First-principles data

TASK run on interstitial O atom in the vicinity of the a-HfO2/a-In2O3 interface, 1.7 Å into the amorphous HfO2 from interface 2, bonded to 2 In + 1 O at charge +2, bonded to 2 Hf + 1 In at charge -2 (remark: one site in one model; not converged with the cell's size; its depth differs with its charge; the same calculation in HSE06 missed its lab check) finished: (+2/0) charge transition level above the VBM of amorphous In2O3 = 0.70 eV